{"formula": "CuK2Br4", "sg": "P4/mmm", "xc": "r2SCAN+rVV10", "electron effective mass [m_e]": 7.90}
{"formula": "CaI2·2H2O", "sg": "C2/m", "xc": "r2SCAN+rVV10 shifted to the HSE06 gap", "direct-transition absorption onset at α = 1 × 10⁴ cm⁻¹ [eV]": 5.27, "calculated blueshift of the absorption onset from the bandgap [eV]": 0.12, "direct-transition absorption onset at α = 10 × 10⁴ cm⁻¹ [eV]": 5.53, "direct-transition absorption coefficient α(589 nm) [per μm]": 0.00, "maximum theoretical PV efficiency for a 0.5-micrometer-thick absorber (direct absorption only) [%]": 0.0}
{"formula": "C9H8CuN4O3", "sg": "P-1", "xc": "r2SCAN+rVV10", "Cu 3d electron count per atom (filled states)": 9.3, "occupied Cu 3d band center relative to the valence band maximum [eV]": -2.08, "C 2p electron count per atom (filled states)": 2.6, "occupied C 2p band center relative to the valence band maximum [eV]": -5.59, "O 2p electron count per atom (filled states)": 4.7, "occupied O 2p band center relative to the valence band maximum [eV]": -4.58}
{"formula": "Cu3Te2O6F2", "sg": "C2/m", "xc": "r2SCAN+rVV10", "DOS effective mass m*_DOS (holes) [m_e]": 2.3, "effective density of states in the valence band at 300 K [cm⁻³]": 8.8e+19, "splitting between the top valence band and the next same-spin band [eV]": 0.02}